Simulation summary

LiRhBi2 (space group P-3m1) by r2SCAN meta-GGA => volume 22.7 Å³ per atom
GaOsO$_4$ (space group No. 109) by r2SCAN meta-GGA => volume 10.5 Å³ per atom